DFT results

Crystal, Symmetry, Theory, Result
tetragonal Ti4MnAu3, "P4/mmm, tetragonal", MS0, total magnetic moment per atom 0.23 Bohr magnetons per atom
tetragonal MnAg3, "P4/nmm, tetragonal", r2SCAN meta-GGA, average DOS within approximately ±0.2 eV of the Fermi level 0.445 states/eV per atom; spin polarization ratio near the Fermi energy -33.10 %; largest local spin magnetic moment μ_spin 3.785 μ_B